Computed values

According to r2SCAN+U, CaCoTi(PO4)3 in R3c has a largest site-resolved magnetic moment of 3.07 μ_B, a magnetic polarization J of 0.00 T and a lowest energy among non-FM spin configurations, referenced to FM of -30 meV per magnetic atom. At the r2SCAN+U level, MgV₄O₈ in Imm2 shows a ΔHf of -2.5 eV per atom. At the r2SCAN+rVV10 level, ZrSn₂F₈ in P1̄ shows a cell volume per atom of 16 Å3/atom. At the DFT-r2SCAN level, interstitial N in Mg2Si in Pnma shows an interstitial nitrogen binding energy of 0.74 eV, an effective volume of one added nitrogen atom of 5.0 Å³ and a total magnetic moment of the cell with one extra N atom relative to the pristine cell of 0.00 μ_B. According to DFT-HSE06, Bi₈Zn₁₆V₇SbO₄₈ in P1 has a calculated energy gap including spin-orbit interaction of 3.96 eV. According to DFT-r2SCAN, the Zr₃TaN₂(101) surface in Cmcm has a vacuum work function of 3.9 eV. According to r2SCAN+rVV10, OF₂ in Aea2 has a cell volume per atom of 14 Å3/atom. At the a search for surface states (r2SCAN) level, SrMg2Ga2N4 in P4/m (remark: may differ on a face or cut of like energy) shows a calculated total in-gap energy width of surface states of 0.87 eV, a calculated extent of occupied surface states into the band gap of 0.46 eV and a calculated energy depth to which empty surface states extend into the bandgap of 0.41 eV. According to DFT-r2SCAN, the (100) surface of ZnSn2O5 in Cmcm has an E_surf of 0.9 J m-2. At the DFT-r2SCAN level, the Hᵢ defect in Co₄Ni₃ in P6₃/m shows an interstitial hydrogen binding energy of -0.20 eV, an effective volume of one added hydrogen atom of 2.5 Å³, a total magnetic moment of the cell with one extra H atom relative to the pristine cell of -0.22 μ_B and a loss of net moment upon insertion of a single hydrogen atom of 0.22 μ_B. According to DFT-r2SCAN, MgCd₅ in P6̄2m has an elongation of the equilibrium crystal shape of 1, an equilibrium morphology flatness of 1.66, a largest {hkl} Wulff area fraction of 40 %, an average surface energy of the equilibrium crystal shape of 0.48 J m-2, a formation energy of a 5 nm nanoparticle of 0.058 eV per atom and a sphericity of the equilibrium crystal shape of 0.87. At the r2SCAN+rVV10 level, MgZr₃N₄ in I4/mmm shows a ρ_calc of 6.33 g cm⁻³, a formation energy with respect to competing phases of 14 meV/atom, an atomisation energy per atom of 6.74 eV per atom and a D(EF) of 0.22 per eV per atom. At the DFT-r2SCAN level, CuTi₁₅S₃₂ in Cm shows a ρ_calc of 3.17 g cm⁻³, a formation energy with respect to competing phases of 53 meV/atom and an atomisation energy per atom of 4.88 eV per atom. According to r2SCAN+rVV10, Ra₂TmInSe₅ in Cmc2₁ has a ΔHf of -1.9 eV per atom. At the r2SCAN+rVV10 level, SrAuGa in Pnma shows a bulk modulus of 62 GPa. According to DFT-r2SCAN, MnFe5Al4 in C2/m has a ρ_calc of 5.70 g cm⁻³, a formation energy with respect to competing phases of 79 meV/atom, an atomisation energy per atom of 4.27 eV per atom and a D(EF) of 0.63 per eV per atom. At the DFT-r2SCAN level, Mg3ZnS4 in P-43m shows a modulus of rigidity of 24 GPa and a Young's modulus E of 63 GPa. According to DFT-HSE06, TlV2SbO8 in Pnma has a ΔHf of -1.9 eV per atom. According to DFT-r2SCAN, ZnBeGe2N4 in Pc has a calculated band gap of 3.1 eV. At the r2SCAN+rVV10 level, HgIn₂Se₃ in C2/m shows a cell volume per atom of 31 Å3/atom. At the DFT-r2SCAN level, Dy₃Ni₃Cu in Cmcm shows a mean formation energy of a set of vacancies of 1.51 eV. At the BEEF-vdW level, Ga2Hf5N3 in R-3m (compare: mixture) shows an energy of formation ΔEf at the BEEF-vdW level of -1.150 eV per atom, a standard deviation σ_BEEF of the formation energy E_f of 0.145 eV per atom, an uncertainty in the energy above the competing-phase mixture of 14 meV/atom and an ensemble fraction with E < E(competing-phase mixture) of 16 %. According to r2SCAN+rVV10, La₆As₅Te in C2/m has a cell volume per atom of 30 Å3/atom. According to r2SCAN+rVV10, YCu₂Te₃ in C2/m has a calculated band gap of 0.0 eV.